First-principles data

Task: estimate the ωB97M-V//r2SCAN+rVV10 result for the reaction Zr* + 4 F* + 4 HI(g) → Zr vacancy + ZrI4(g) + 4 HF(g) at a top Zr atom (originally bonded to 6 F) on β-ZrF4(-111) (1.80 nm² cell) (remark: r2SCAN+rVV10 missed its lab check on which materials etch).
Answer: overall reaction energy per atom removed 4.12 eV

Task: estimate the rev-vdW-DF2//r2SCAN+rVV10 result for the etch reaction InF3(s) + 2 CH3SH(g) → InF(SCH3)2(g) + 2 HF(g) of solid InF3 [R-3c] (remark: only r2SCAN+rVV10 has a lab check's verdict).
Answer: overall reaction energy per atom removed 2.06 eV

Task: estimate the rev-vdW-DF2//r2SCAN+rVV10 result for the reaction Zr* + 4 F* + 4 HI(g) → ZrI4(g) + 4 HF(g) at the added Zr atom (originally bonded to 6 F) on β-ZrF4(100) plus one ZrF4 formula unit (1.54 nm² supercell) (remark: r2SCAN+rVV10 missed its lab check on which materials etch).
Answer: overall reaction energy per atom removed 2.66 eV

Q: What does ωB97M-V//r2SCAN+rVV10 give for the reaction Ga* + 3 F* + 3 HBr(g) → GaBr3(g) + 3 HF(g) at the added Ga atom (originally bonded to 6 F) on GaF3(01-12) plus one GaF3 unit (2.01 nm² supercell) (remark: r2SCAN+rVV10 missed its lab check on which materials etch)?
A: The overall reaction energy per atom removed is 1.21 eV.

Q: What does ωB97M-V//r2SCAN+rVV10 give for the reaction Zr* + 4 F* + 2 H2(g) → Zr vacancy + ZrH2F2(g) + 2 HF(g) at a top Zr atom (originally bonded to 6 F; already out on the surface, 6.4 Å from its lattice site) on fluorinated m-ZrO2(-111), F areal density 18.0 × 10¹⁴ cm⁻² (reconstructed surface, 1.33 nm² cell) (remark: r2SCAN+rVV10 missed its lab check on which materials etch; the surface has many rebuilt forms, and lower ones may exist; the surface is metastable, as it has a lower form)?
A: The overall reaction energy per atom removed is 6.90 eV.

Task: estimate the r2SCAN+rVV10 result for the reaction Sn* + 4 F* + 4 Si(CH3)3(OCH3)(g) → Sn vacancy + Sn(OCH3)4(g) + 4 SiF(CH3)3(g) at a top Sn atom (originally bonded to 6 F) on (001) SnF4 surface (1.65 nm² supercell) (remark: this method missed its lab check on which materials etch).
Answer: overall reaction energy per atom removed 3.64 eV